DFT results

Task: estimate the r²SCAN+rVV10 result for TaCo2Ni (P4/mmm, #123).
Answer: N(E) within ~0.4 eV of EF 0.366 states/eV per atom, spin polarisation of the electronic states near the Fermi level -67.32 % and maximum atom-resolved spin moment 0.622 Bohr magnetons

Q: What does HSE give for the (100) face of tetragonal silver tantalate (5.5 Å thin film)?
A: The calculated lowest direct bandgap is 4.111 eV.

Task: estimate the PBEsol+DMFT result for Sc2FePt (Fm-3m, #225).
Answer: maximum long-time d-shell magnetic moment in the paramagnetic phase 0.342 Bohr magnetons and instantaneous d-shell moment (maximum over sites) 1.701 Bohr magnetons

Q: What does HSE give for ordered Al1.5In0.5Ge2O7 (R-3m, #166)?
A: The atomic volume is 9.5 A^3/atom.

Task: estimate the TM result for a neutral vacant Pt site in FeIr6Pt (P4/mmm, #123) (cell size N_atoms = 32).
Answer: N(E) within ~0.4 eV of EF 1.130 states/eV per atom, spin polarisation of the electronic states near the Fermi level 15.35 % and maximum atom-resolved spin moment 2.751 Bohr magnetons

Q: What does DFT-LDA give for ZrTiV4Ge4 (P4/m)?
A: The N(E) within ~0.4 eV of EF is 0.677 states/eV per atom.

Task: estimate the r²SCAN result for Ag6Al (R-3, #148).
Answer: atomic volume 16.9 A^3/atom

Task: estimate the MACE-MPA-0 (machine-learned potential) result for Li11MgNi4Ag2 (Cm, #8).
Answer: Hill-averaged shear modulus GH 12.45 GPa, aggregate Young's modulus Y (VRH) 33.75 GPa, highest Gamma-point phonon wavenumber of the calculated cell 416.0 cm-1, ΔE_mix vs. P-3m1 Mg6Ni2Ag and P-3m1 Li6Ni2Ag -3.290 meV/atom, VRH Poisson's ratio 0.355 and polycrystalline longitudinal sound velocity 3.950 km/s

Task: estimate the r²SCAN result for the (11-20) face of TiMoC (R3m, #160) (6.0 Å thin film).
Answer: surface energy γ 3.20 J/m²

Q: What does TASK give for tetragonal scheelite bismuth vanadate?
A: The calculated maximum gap around the Fermi energy is 2.751 eV and the calculated HOMO-LUMO gap is 2.751 eV.

Task: estimate the HSE result for Rb2Li2ZnCdSe4 (C222).
Answer: calculated E_gap 2.68 eV

Task: estimate the r²SCAN+D3(BJ) result for an isolated sheet of HgTeCl (P-1, #2) (layer number N = 1).
Answer: formation enthalpy -0.36 eV per atom

Q: What does r²SCAN give for the (010) surface of Pb3S2Se (P21/m) (4.2 Å film)?
A: The electron affinity is 2.99 eV.

Task: estimate the optB88-vdW result for BaAu2GaAl (Cmme, #67).
Answer: N(E) within ~0.4 eV of EF 0.552 states/eV per atom

Q: What does HSE give for ScGa3Al3N7 (Cm, #8)?
A: The calculated E_gap is 4.00 eV.

Q: What does r²SCAN+rVV10 give for an isolated sheet of SrPb2O2Cl2 (C2/m, #12) (layer number N = 1)?
A: The electron affinity is 2.90 eV.

Task: estimate the r²SCAN result for an Al dopant on a vanadium site in inverse trirutile WV2O6 (1 out of 8).
Answer: unit-cell parameter a 4.599 Å, c-axis length 8.856 Å, average of the 6 shortest interatomic distances from the doping site 1.919 Å and lattice volume change on a per-atom basis -1.074 %

Q: What does r²SCAN+D3(BJ) give for the (100) face of La3Zn2Ga (Cmmm, #65) (7.8 Å thin film)?
A: The surface energy γ is 1.02 J/m².

Task: estimate the r²SCAN+D3(BJ) result for the (100) face of ordered Cd0.6Hg0.4S0.8Te0.2 (Imm2, #44) (8.5 Å thin film).
Answer: surface energy γ 0.43 J/m²

Q: What does HSE give for a neutral C vacancy in YPt2B2C (I4/mmm) (30-atom cell, from the pure elements) (remark: doubtful: it includes the strain energy of another functional's geometry)?
A: The formation energy E_f is 1.29 eV.

Q: What does GGA-PBEsol give for a (111)-cut slab of IrRh3 (thickness ~11 Å, Pt replacing the outermost Ir atoms)?
A: The work function is 5.39 eV.

Task: estimate the r²SCAN result for Ca4CoNiO6 (C2/m, #12).
Answer: net magnetization 0.25 μB/atom

Task: estimate the HSE result for As substituting for P in CaAuP (P63/mmc) (1 in 8).
Answer: calculated HOMO-LUMO gap 0.054 eV

Task: estimate the r²SCAN result for PtPb2 (I4/mcm, #140).
Answer: N(E) within ~0.4 eV of EF 0.471 states/eV per atom